Simulation summary

Formula; Space group; System; Functional; Remark; Result
Mo4 Nb1; I4/m, #87; Zr_Nb defect, substituted fraction x = 1/5; DFT-HSE06; -; density of states within about 0.4 eV of the Fermi level 0.433 states/eV per atom
Al4 As1 Ga4 P7; R3m, #160; Al_Ga (q = 0) defect (site 3 of 4), 48-atom cell, chemical potentials of the pure elements; optB86b-vdW; doubtful: it includes the strain energy of another functional's geometry; formation energy -0.49 eV
Ga3 Rh2 Ru1 Sc3; P-62m, #189; Ga_Rh (q = 0) defect, 27-atom cell, chemical potentials of the pure elements; rMS-RPBEl; doubtful: it includes the strain energy of another functional's geometry; formation energy 0.52 eV
Ag1 Ir1 Ru6; P4/mmm, #123; Pt_Ag defect, substituted fraction x = 1/4; r2SCAN-L; doubtful: it includes the strain energy of another functional's geometry; substitution energy -2.00 eV
F6 K2 Ni1; Fm-3m, #225; (110) surface plane, film thickness 8.6 Å; DFT-PBEsol; -; theoretical band gap 1.44 eV
Cl6 In1 K4 Tl1; C2/m, #12; -; MACE-MPA-0 (machine-learned potential); -; volume 33.8 Å³ per atom
Ni1 P1 Rh1; P4/nmm, #129; (100) surface plane, film thickness 3.5 Å; r2SCAN+rVV10; -; density of states within about 0.2 eV of the Fermi level 0.422 states/eV per atom
Ir1 Rh3; Pm-3m, #221; -; DFT-r2SCAN; -; density of states within about 0.4 eV of the Fermi level 1.216 states/eV per atom
Al1 Zn1 Zr2; Amm2, #38; (010) surface plane, film thickness 6.7 Å; DFT-r2SCAN; -; "mean distance to the nearest neighbour 2.675 Å; distance between the film's outermost nuclei 4.857 Å; shortest distance between two atoms 2.539 Å"
Bi1 F6 Mo1; R-3, #148; -; DFT-HSE06; -; theoretical band gap 3.46 eV
fct CoPt; -; Co-site Na, on 1 of 16 sublattice sites; DFT-HSE06; doubtful: it includes the strain energy of another functional's geometry; substitution energy 1.23 eV
Al5 As1 P2 Sb2; Imm2, #44; (100) surface plane, film thickness 6.1 Å; PET-OMAD-S (machine-learned potential); -; surface energy 0.77 J/m²